compound; symmetry; method; remark; result
Co5Ir2; C2/m; r2SCAN; -; "maximum local magnetic moment 2.09 μ_B; saturation magnetization 1.59 T; magnitude of the spin polarisation of the Fermi-level density of states 65 %; energy gain of the FM state over the most stable alternative spin configuration 102 meV per magnetic atom"
Ba4CeMn3O12; R-3m; r2SCAN; -; "maximum local magnetic moment 2.42 μ_B; saturation magnetization 0.00 T; energy gain of the FM state over the most stable alternative spin configuration -46 meV per magnetic atom"
Fe3Pd13; Amm2, orthorhombic; r2SCAN; -; "maximum local magnetic moment 3.56 μ_B; saturation magnetization 0.72 T; magnitude of the spin polarisation of the Fermi-level density of states 61 %; energy gain of the FM state over the most stable alternative spin configuration 57 meV per magnetic atom"
Pb4Sn11MoTe16; I4/mmm, tetragonal; r²SCAN+rVV10; -; "maximum local magnetic moment 2.06 μ_B; saturation magnetization 0.02 T"
FeTiSbO6; P42nm, tetragonal; HSE06; -; "maximum local magnetic moment 4.08 μ_B; saturation magnetization 0.00 T; energy gain of the FM state over the most stable alternative spin configuration -8 meV per magnetic atom"
MnFe6Ga6; R-3m, rhombohedral; r2SCAN; the magnetic order is undecided; "maximum local magnetic moment 3.45 μ_B; saturation magnetization 1.21 T; magnitude of the spin polarisation of the Fermi-level density of states 51 %; energy gain of the FM state over the most stable alternative spin configuration 2 meV per magnetic atom"
GdCuS2; P21/c, monoclinic; r²SCAN+rVV10; the magnetic order is undecided; "maximum local magnetic moment 6.97 μ_B; saturation magnetization 0.00 T; energy gain of the FM state over the most stable alternative spin configuration -1 meV per magnetic atom"
ZnMn2O4; I41/amd, tetragonal; r²SCAN+U; -; "maximum local magnetic moment 3.33 μ_B; saturation magnetization 0.00 T; energy gain of the FM state over the most stable alternative spin configuration -44 meV per magnetic atom"
BaMnO4; Pnma; HSE06; the magnetic order is undecided; "maximum local magnetic moment 0.79 μ_B; saturation magnetization 0.13 T; energy gain of the FM state over the most stable alternative spin configuration 0.0 meV per magnetic atom"
CdMnTeO6; P312, trigonal; r²SCAN+U; the magnetic order is undecided; "maximum local magnetic moment 2.62 μ_B; saturation magnetization 0.33 T; energy gain of the FM state over the most stable alternative spin configuration 0.0 meV per magnetic atom"
Ta2Mn3Ir; R-3m; r2SCAN; -; "maximum local magnetic moment 2.95 μ_B; saturation magnetization 0.00 T; magnitude of the spin polarisation of the Fermi-level density of states 0.00 %; energy gain of the FM state over the most stable alternative spin configuration -63 meV per magnetic atom"
Ba16MnHf7O32; P4/mmm, tetragonal; r2SCAN; -; "maximum local magnetic moment 2.56 μ_B; saturation magnetization 0.00 T; energy gain of the FM state over the most stable alternative spin configuration -2 meV per magnetic atom"
Zr6FeSn2; P-62m, hexagonal; r2SCAN; -; "maximum local magnetic moment 1.81 μ_B; saturation magnetization 0.00 T; magnitude of the spin polarisation of the Fermi-level density of states 0.00 %; energy gain of the FM state over the most stable alternative spin configuration -5 meV per magnetic atom"
Mn2VO5; Pnma, orthorhombic; r²SCAN+rVV10; the magnetic order is undecided; "maximum local magnetic moment 4.01 μ_B; saturation magnetization 0.12 T; energy gain of the FM state over the most stable alternative spin configuration -27 meV per magnetic atom"
EuIrGa3; Pm-3m, cubic; r2SCAN; -; "maximum local magnetic moment 6.65 μ_B; saturation magnetization 0.29 T; magnitude of the spin polarisation of the Fermi-level density of states 12 %; energy gain of the FM state over the most stable alternative spin configuration -19 meV per magnetic atom"
CrIrO4; I41md, tetragonal; r2SCAN; the magnetic order is undecided; "maximum local magnetic moment 2.01 μ_B; saturation magnetization 0.21 T; magnitude of the spin polarisation of the Fermi-level density of states 1 %; energy gain of the FM state over the most stable alternative spin configuration 2 meV per magnetic atom"